Calculated properties

bare NiSi(010), in the setting Pnma, whose b is the shortest axis, recoil ejection of Si from the surface, kick along the outward normal to the Si atom, which has 4 Si-Ni and 1 Si-Si bonds to the surface and lies 0.01 Å below the highest atom, 1.13 nm² cell at 0 K
functional: r2SCAN molecular dynamics
remark: not checked against measurements
estimated residual outward kinetic energy of Si after escape, for a recoil energy of 7.208 eV: 0.01 eV
estimated residual outward kinetic energy of Si after escape, for a recoil energy of 8.932 eV: 2.20 eV